Simulation summary

r2SCAN+rVV10 with HSE06 band edges predicts that a fluorine substitutional on oxygen in C₁₅H₁₀Cl₂O (P1̄) has a transition level above valence band (+1/0) of 1.06 eV and a transition level below conduction band (+1/0) of 1.90 eV.

HSE06 gives Al on Hf's site next to Al on Hf's site in HfO2 (Pca21) a binding energy (positive if they attract) (Fermi level at mid-gap) of 0.13 eV and a binding energy (positive if they attract) (Fermi level at the conduction band's bottom) of 0.13 eV.

HSE06 gives a nitrogen substitutional on selenium in AgRb₂As₃Se₆ (P2₁/c) (at (0.22, 0.11, 0.92) on a 4e lattice site) a transition level above valence band (0/-1) of 0.51 eV and a transition level below conduction band (0/-1) of 1.63 eV.

r2SCAN with HSE06 band edges gives a fluorine substitutional on oxygen in Zr₃Ca₂O₈ (C2/m) (4i site at (0.4, 0, 0.57)) (remark: further charges may be stable) a unpaired electrons (charge +1) of 0.00 and a unpaired electrons (charge 0) of 1.

r²SCAN gives a SrLiN(001) slab (P4₂/mmc) (terminated by a half-occupied layer of LiN, with Sr beneath, from the bulk band edges) an ionization potential of 2.12 eV.

r²SCAN predicts that a RhScO₃(010) slab (P2₁/c) (terminated by a half-occupied layer of O, with Sc₂O₂ beneath) has a work function of 4.83 eV.

r2SCAN with HSE06 band edges predicts that a nickel substitutional on vanadium in V₂CaO₆ (C2/m) has a transition level above valence band (+2/+1) of 0.72 eV, a transition level below conduction band (+2/+1) of 3.79 eV, a transition level above valence band (+1/0) of 1.57 eV, a transition level below conduction band (+1/0) of 2.94 eV, a transition level above valence band (0/-1) of 2.82 eV and a transition level below conduction band (0/-1) of 1.69 eV.

HSE06 predicts that a defect pair of a vacant silicon site and an oxygen interstitial defect in zinc blende Si₀.₅Ge₀.₅ (chemically ordered alloy) (remark: v_Si–O_i(-1) can rearrange into a lower defect; v_Si–O_i(-2) can rearrange into a lower defect) has a transition level above valence band (-1/-2) of 0.86 eV and a transition level below conduction band (-1/-2) of 0.24 eV.

HSE06 predicts that an aluminum substitutional on zinc in ZnBa₃ON₂ (P4/mmm) has a transition level above valence band (+1/0) of 1.04 eV and a transition level below conduction band (+1/0) of 0.25 eV.

HSE06 predicts that a HfSr₂S₄(010) slab (Pbam) (S-terminated, with Hf beneath, from the bulk band edges) has an electron affinity of 4.11 eV.

r²SCAN gives the dilute limit of P doping in CuZrSiAs (P4/nmm) (remark: it replaces As; with a chemical potential of -0.36 eV for the replaced atom) a heat of solution from its element of -0.75 eV.

r²SCAN predicts that a neutral vacant copper site in AlGaCu₂O₄ (P3̄m1) (under copper-rich conditions) has a unrelaxed formation energy of 1.45 eV and a change of net moment of 1 μB.